Computed values

| Compound | System | Functional | Remark | Energy barrier relative to the adsorbed reactants [eV] | Transition state energy ETS referenced to the non-interacting reactants [eV] | Reverse barrier from the adsorbed products [eV] | Overall barrier height including desorption, max(Ej − Ei) over all states i and later states j [eV] |
|---|---|---|---|---|---|---|---|
| low-cristobalite SiO2(101) carrying 4.9 single (Q³) SiOH groups per 100 Å² | reaction Ga-O-H* + TiCl4 → Ga-O-TiCl3* + HCl (next cycle's ligand exchange; following O-H* + GaMe3 → O-GaMe2* + CH4 and then O-GaMe2* + H2O → O-GaMe(OH)* + CH4 and then O-GaMe(OH)* + H2O → O-Ga(OH)2* + CH4; the grafted Ga is bonded to one O and one OH of the surface), simulation box cross-sectional area: 1.63 nm2 | r2SCAN+rVV10 | this method missed its lab check on barriers; the starting surface has a lower form | 0.76 | -0.40 | 0.32 | 0.76 |